First-principles data

When Cr2W3N5 (space group P-6m2) is calculated with DFT (LDA) (remark: doubtful), the net magnetic moment is 0.00 μB/atom.
When Ag2CoAl (space group P3m1) (2.5 GPa) is calculated with DFT (LDA), the net magnetic moment is 0.25 μB/atom.
When Mn3ZnN (space group Pm-3m) (ε_biax = -3% in the (001) plane) is calculated with DFT-PBEsol, the net magnetic moment is 0.73 μB/atom.
We ran DFT-PBEsol on SbInNi2O6 (space group R3) (remark: not the ground state) and found that its net magnetic moment is 0.40 μB/atom.
When Sc5FeN6 (space group P-3m1) is calculated with DFT-r2SCAN, the net magnetic moment is 0.08 μB/atom.
When rhombohedral BiFeO3 (space group R3c) (ε_biax = +1.5% in the (0001) plane, all other strains zero) is calculated with DFT-PBEsol, the net magnetic moment is 0.00 μB/atom. Experimentally, BiFeO3 (perovskite) has a saturation moment per atom of 0.01 μB (in a saturating field, 5 K, weak ferromagnetism of canted antiferromagnet, epitaxial film, SQUID magnetometry).
We ran DFT-r2SCAN on RuIrCo (space group P3m1) and found that its net magnetic moment is 0.00 μB/atom.
When ZrVN2 (space group P4/mmm) is calculated with MS2, the net magnetic moment is 0.52 μB/atom.
When Mn4AuZn3 (space group P4/mmm) (-1% uniaxial strain along [100]) is calculated with DFT-PBEsol, the net magnetic moment is 1.74 μB/atom.
When Bi2FeAlO6 (space group R3) (under uniaxial strain of +2.4% in the [1-100] direction) is calculated with SCAN (remark: not the ground state), the net magnetic moment is 0.50 μB/atom.
When La2NiO4 (space group I4/mmm) is calculated with DFT-r2SCAN, the net magnetic moment is 0.17 μB/atom.
We ran DFT-PBEsol on Zr2Fe3Ge (space group P63/mmc) (spins ferromagnetic) and found that its net magnetic moment is 0.67 μB/atom.